Compound, Case, Functional, Remark, Distance from the attacked Al to the leaving O [Å], Distance from the attacked Al to the molecule's N [Å], Distance from the molecule's N to the transferred H [Å], Distance from the leaving O to the transferred H [Å]
amorphous phase of Al2O3, "reaction Al-O + NH3 → Al-NH2 + H-O of one molecule with one Al-O bond, product of attack at the Al of one AlO4 unit, on a typical 1.77 Å bond whose leaving O was shared by 3 Al at 115° and 118° to it", r2SCAN+rVV10, a learned potential made the glass; other bonds change too; the attacked bond doesn't fully break, 1.95, 2.07, 3.65, 1.07